formula; case; method; remark; nuclear quadrupole interaction constant C_Q(¹¹⁵In) [MHz]
non-crystalline InGaZnO₄ formed by cooling at 3 kelvin per picosecond; "In atom (bonded to 5 O; 2.97 Å from the defect) at an O vacancy holding one H (charge -1; as H on metal; the missing O was bonded to 1 In, 1 Ga and 2 Zn; nearest metals Ga at 1.2 Å, Ga at 1.7 Å, Ga at 2.8 Å, Zn at 3.0 Å and In at 3.3 Å)"; LAK on r²SCAN geometries; "such values missed their lab check, which had only other elements; a learned potential made the glass; it may ionize in a larger cell; metals trap two of the electrons, and in HSE06 such forms are almost never as stable as charge +1"; -132